| Crystal | Space group | Theory | Remark | Hole effective mass (harmonic mean over directions) [m0] |
|---|---|---|---|---|
| B2SbAs | Cm | r²SCAN | - | 0.278 |
| ScBiO$_{3}$ (scandium bismuth oxide) | No. 9 | GGA-PBEsol | doubtful | 1.715 |
| CIN | No. 129 | optB88-vdW | doubtful | 1.927 |
| WMo$_{2}$Se$_{6}$ (tungsten molybdenum selenide) | No. 187 | GFN1-xTB (tight binding) | doubtful: it relaxed to a cell whose proportions differ from the given one's by over 8% | 0.827 |